VIr8Ni2(100) (#12), slab thickness = 19.5 Å | r2SCAN | density of states within about 0.2 eV of the Fermi level 0.980 states/eV per atom
Y2SnN(11-20) (#166), slab thickness = 7.0 Å | LDA | density of states within about 0.2 eV of the Fermi level 0.609 states/eV per atom
Sr2Pd4P3 (#119) | r²SCAN+rVV10 | density of states within about 0.2 eV of the Fermi level 0.447 states/eV per atom
PtNi2, (010)-oriented slab, roughly 11 Å in thickness, outermost Ni sites occupied by Co | LDA | density of states within about 0.2 eV of the Fermi level 1.593 states/eV per atom | spin polarisation near the Fermi level -61.52 % | largest spin moment on one atom 1.887 μB
Sr3InAlSi2(010) (#44), slab thickness = 9.5 Å | r2SCAN | density of states within about 0.2 eV of the Fermi level 0.477 states/eV per atom
ScCoH3 (#63) | r2SCAN | density of states within about 0.2 eV of the Fermi level 0.194 states/eV per atom | shear modulus (Hill average) 80.30 GPa | Young's modulus (Hill average) 198.8 GPa | Poisson's ratio (Hill average) 0.238 | longitudinal speed of sound in a polycrystal 7.102 km/s | transverse speed of sound in a polycrystal 4.166 km/s
ScAuAg, (110) film, about 7 Å thick, with Cd for the outermost Ag | PBEsol | density of states within about 0.2 eV of the Fermi level 0.518 states/eV per atom
CaInN(100) (#129), slab thickness = 10.9 Å | HSE06 | density of states within about 0.2 eV of the Fermi level 0.115 states/eV per atom
TiMo2(110) (#139), slab thickness = 8.8 Å | r²SCAN+SOC | density of states within about 0.2 eV of the Fermi level 0.870 states/eV per atom
TiZrTaSe6 (#146) | MGGAC | density of states within about 0.2 eV of the Fermi level 0.427 states/eV per atom
Zr2ZnAl (Amm2), (010) surface, 6.7 Å film | BEEF-vdW | density of states within about 0.2 eV of the Fermi level 1.008 states/eV per atom
TaMoSe4 (Pm), sheet, 3 layers | rVV10 | density of states within about 0.2 eV of the Fermi level 0.602 states/eV per atom
V5Cr4(110) (#139), slab thickness = 18.4 Å | PBEsol | density of states within about 0.2 eV of the Fermi level 1.008 states/eV per atom
MoCu(110) (#123), slab thickness = 5.4 Å | HISS | density of states within about 0.2 eV of the Fermi level 0.906 states/eV per atom
TiAsS4 (#10) | HSE06+D3(BJ) | density of states within about 0.2 eV of the Fermi level 0.223 states/eV per atom
Ti5Ge (#65) | OFR2 | density of states within about 0.2 eV of the Fermi level 1.026 states/eV per atom
HfZrRuCo(110) (#216), slab thickness = 9.0 Å | r2SCAN | density of states within about 0.2 eV of the Fermi level 0.565 states/eV per atom | spin polarisation near the Fermi level -5.01 % | largest spin moment on one atom 1.431 μB
MnNiSn (#216) | optB86b-vdW | density of states within about 0.2 eV of the Fermi level 0.638 states/eV per atom | mean Fermi velocity 4.566 10⁵ m/s | spin polarisation near the Fermi level -4.61 % | largest spin moment on one atom 3.357 μB
Zr2Ta2MoC5(010) (#44), slab thickness = 6.8 Å | r2SCAN | density of states within about 0.2 eV of the Fermi level 0.310 states/eV per atom
Sc4Cu2ZnAl(11-20) (#166), slab thickness = 9.3 Å | r2SCAN | density of states within about 0.2 eV of the Fermi level 0.878 states/eV per atom
GaGe2Sb (#122) | r²SCAN+SOC | density of states within about 0.2 eV of the Fermi level 0.011 states/eV per atom
Pd6CuAl2(100) (#69), slab thickness = 8.0 Å | r2SCAN | density of states within about 0.2 eV of the Fermi level 0.310 states/eV per atom
Sc6As2S (#12) | PBEsol | density of states within about 0.2 eV of the Fermi level 1.014 states/eV per atom
Ta3C2(0001) (#167), slab thickness = 9.9 Å | PBEsol | density of states within about 0.2 eV of the Fermi level 0.605 states/eV per atom
LaYCo2(010) (#38), slab thickness = 6.0 Å | PBEsol | density of states within about 0.2 eV of the Fermi level 1.165 states/eV per atom
Co3PtNi3 (P63/m), (10-10) surface, 11.5 Å film | r2SCAN | density of states within about 0.2 eV of the Fermi level 0.868 states/eV per atom | spin polarisation near the Fermi level -71.98 % | largest spin moment on one atom 2.214 μB
La2Sb (#129) | LDA | density of states within about 0.2 eV of the Fermi level 1.141 states/eV per atom
La2Rh2Pd (Immm), (100) surface, 4.6 Å film | PBEsol | density of states within about 0.2 eV of the Fermi level 0.622 states/eV per atom
Ru2IrO6, (0001) film, about 8 Å thick ({111} on the underlying cubic axes) | LDA | density of states within about 0.2 eV of the Fermi level 0.422 states/eV per atom
PtB (platinum monoboride) (#139), (100) surface plane, slab thickness = 9.5 Å | LDA | density of states within about 0.2 eV of the Fermi level 0.318 states/eV per atom
Hf4FeSi(101) (#124), slab thickness = 8.2 Å | r2SCAN | density of states within about 0.2 eV of the Fermi level 0.958 states/eV per atom
VWTaC3 (#156) | r2SCAN | density of states within about 0.2 eV of the Fermi level 0.482 states/eV per atom